First-principles data

formula, symmetry, case, theory, result
In2Ga2SSe3, P3m1, "-1.5% biaxial strain in the (0001) plane, other dimensions held", LDA, "energy relative to the unstrained cell 4.071 meV/atom; mean in-plane stress, positive in tension -1.790 GPa"
Hf3ZrCN3, Pmm2, -, LAK, density of states within about 0.2 eV of the Fermi level 0.274 states/eV per atom